First-principles data

According to WC, Ge₅As₃ (P4/mmm) (P4/mmm order with 42% unlike pairs) (remark: doubtful: it includes the strain energy of another functional's geometry) has an energy relative to the Pm-3m order of 31.78 meV/atom.